According to HSE06 ΔSCF on r2SCAN+rVV10 geometries, a surface Zr atom (bonded to 7 O, and to O of the adsorbate; 1.2 Å below the adsorbate-free surface's top heavy atom) beside intact adsorbed tricarbonyl(1,3-cyclohexadiene)ruthenium on hydroxylated monoclinic ZrO$_2$(-111) surface (4.5 bridging OH/nm²) (0.75 nm⁻² coverage) (remark: its lab check passed, but had no case like this; its calibration, in a metal, may not carry over; less sure for a transition metal in a compound) has a Zr 3d5/2 core ionization energy (relative to the vacuum level of the surface with no adsorbate, calibrated using one experimental peak) of 186.68 eV.